First-principles data

Q: What does r2SCAN+rVV10 give for an S vacancy with added H near the interface of amorphous HfO2 on monolayer MoS2 (1.5 Å from interface 1, on the MoS2 monolayer side) (remark: one site in one model; the passivant doesn't stay bonded at the defect; a broken-symmetry spin state; its depth differs with its charge; the same calculation in HSE06 missed its lab check)?
A: The ε(0/-1) − E_VBM (monolayer MoS2) is 1.59 eV.